Calculated properties

[r²SCAN] GaS (R3m): density ρ = 3.75 g/cm3, formation energy with respect to competing phases = -94 meV/atom, cohesive energy (E_coh) = 3.67 eV atom⁻¹; vs expt.: GaS (P63/mmc): density = 3.86 g/cm³ (298 K)
[r²SCAN+rVV10] KMo4O12 (#35): density ρ = 3.90 g/cm3, formation energy with respect to competing phases = 20 meV/atom, cohesive energy (E_coh) = 5.63 eV atom⁻¹, DOS at the Fermi level = 0.08 per eV per atom
[r²SCAN] CoGeO3(OH) (P21), no spin: density ρ = 5.90 g/cm3, cohesive energy (E_coh) = 4.63 eV atom⁻¹
[r²SCAN] Ru2BeSi (#225): density ρ = 8.63 g/cm3, formation energy with respect to competing phases = -17 meV/atom, cohesive energy (E_coh) = 5.83 eV atom⁻¹, DOS at the Fermi level = 0.63 per eV per atom